Relaxed structures from a DFT study of the aqueous cleavage of the Zn-Se bond of Zn(OH)(H2O)2-SeH (a cluster model of ZnSe) by water; 3 further explicit waters, hydrolysis

They can include metastable forms and fragments. Learned potentials proposed many of the starting structures.

The reactants' complex (14 H, 7 O, 1 Se and 1 Zn atoms, singlet), relaxed in B3LYP-D4 in a continuum of water:
23
pbc="F F F"
O 0.687 -1.679 2.021
Zn 1.289 -0.786 0.196
O -1.932 -1.198 1.547
O -0.438 -1.409 -0.765
Se 3.285 -1.746 -0.727
O -1.085 0.331 -2.684
O 0.45 2.343 -1.725
O -1.414 1.432 1.643
O 0.965 1.101 0.541
H 0.935 -2.614 2.098
H -1.893 -0.205 1.632
H -2.768 -1.487 1.94
H -0.713 -0.79 -1.501
H -1.168 -1.404 -0.104
H 4.124 -0.58 -0.396
H -0.765 0.049 -3.555
H -0.304 -1.653 2.04
H 0.709 1.902 -0.857
H 1.28 2.459 -2.21
H -0.508 1.1 -2.427
H -1.924 1.974 1.023
H -0.498 1.351 1.232
H 1.687 1.509 1.04

The products' complex (14 H, 7 O, 1 Se and 1 Zn atoms, singlet), relaxed in B3LYP-D4 in a continuum of water:
23
pbc="F F F"
O -1.651 -0.359 -0.169
Zn -0.385 0.632 1.083
O -1.208 0.2 2.897
O 1.207 -0.603 1.32
Se -0.601 -3.004 2.722
O -0.858 0.009 -2.655
O 2.383 -0.699 -1.072
O 1.162 1.631 -1.847
O -0.023 2.357 0.373
H -1.685 -1.311 0.023
H -2.152 0.412 2.989
H -1.136 -0.795 2.998
H 1.667 -0.764 0.447
H 0.86 -1.469 1.657
H -1.449 -3.112 1.519
H -0.13 0.663 -2.498
H -1.397 -0.266 -1.139
H 2.009 0.144 -1.43
H 2.04 -1.394 -1.654
H -1.514 0.474 -3.196
H 1.561 2.363 -2.339
H 0.761 2.018 -1.003
H 0.538 2.872 0.972

The products' complex (14 H, 7 O, 1 Se and 1 Zn atoms, singlet), relaxed in B3LYP-D4 in a continuum of water:
23
pbc="F F F"
O -0.511 -1.963 -0.33
Zn 0.061 -0.113 0.07
O -1.002 0.008 1.967
O 1.863 -0.818 1.128
Se 0.077 3.52 -2.271
O 0.796 1.857 0.534
O -1.555 0.935 -0.937
O -1.792 -2.564 1.84
O 1.296 0.121 -1.754
H -1.065 -1.994 -1.123
H -0.434 0.25 2.714
H -1.271 -3.216 2.333
H 1.94 -1.784 1.053
H 1.83 -0.645 2.083
H 0.995 2.911 -3.254
H -1.32 -0.916 2.149
H 0.699 2.439 -0.264
H -2.005 0.369 -1.585
H -1.31 -2.442 0.95
H 1.747 1.851 0.728
H -1.171 1.683 -1.465
H 1.106 1.009 -2.115
H 1.024 -0.497 -2.452

A reactant or product on its own (6 H, 3 O, 1 Se and 1 Zn atoms, singlet), relaxed in B3LYP-D4 in a continuum of water:
11
pbc="F F F"
O 2.259 0.227 -0.481
Zn 0.354 0.201 -0.507
O -0.163 -1.803 -0.001
O -0.027 0.871 1.482
Se -1.268 1.005 -2.08
H 2.617 0.346 -1.372
H 0.224 -2.115 0.835
H -1.119 -1.958 0.085
H 0.487 1.66 1.72
H -0.955 1.113 1.643
H -2.409 0.454 -1.324
